| Compound | Method | Remark | Result |
|---|---|---|---|
| reaction Al(CH2CHCH2)(N(CH3)2)* → Al(N(CH3)2)* + CH2CHCH2* on Al-terminated Ni2Al3(10-11) | harmonic transition-state theory on optB88-vdW//rev-vdW-DF2 | the same calculation in rev-vdW-DF2 missed its lab check on barriers; the barrier may be too low, as DFT didn't follow the whole path | log10 of the forward rate constant in s⁻¹ (200 °C) 2.5; log10 of the forward rate constant in s⁻¹ (300 °C) 4.5; log10 of the forward rate constant in s⁻¹ (400 °C) 5.9; log10 of the backward rate constant in s⁻¹ (300 °C, per site at unit coverages) 5.0 |
| reaction TaF5(g) + 13/4 SiH2Cl2(g) → TaSi2(s) + 5/4 SiF4(g) + 13/2 HCl(g) | rev-vdW-DF2 | this method missed its lab check, putting depositions too far uphill | electronic reaction energy 2.26 eV; reaction free energy with each gas at 1 bar (200 °C) 0.40 eV; reaction free energy with each gas at 1 bar (300 °C) 0.03 eV; reaction free energy with each gas at 1 bar (400 °C) -0.34 eV |